Simulation summary

compound  theory  remark  thermochemical threshold energy at 0 K [eV]
gas-phase dissociative ionization e⁻ + AlMe3(C2H4) → AlMe2(C2H4) + CH3⁺ + 2 e⁻  B2GP-PLYP-D3(BJ)//ωB97X-D3(BJ)  not checked against measurements  12.42